Computed values

HfSn2Se6 [C2/m] was studied in rVV10, where its formation energy equals -0.59 eV atom⁻¹.